Computed values

Crystal, Case, Method, Remark, Additional specific resistance due to the solute [fΩ m²], Area-normalized resistance [fΩ m²], R̄ (incident from (3 -4 0) grain) [%], R̄ (incident from (2 -11 10) grain) [%], Landauer conductance per unit cross-sectional area [×10¹⁵ S/m²]
F at the asymmetric 52.2° grain boundary (3 -4 0)/(2 -11 10) (Σ75) in bcc Mo, "lowest arrangement found, 5.37 solute atoms per nm²", PBEsol + Landauer transport, the same calculation in r2SCAN missed its lab check on pure metals' clean boundaries; the solute changed the boundary's structure; a lower structure may exist, 0.255, 1.16, 58.8, 58.2, 0.5041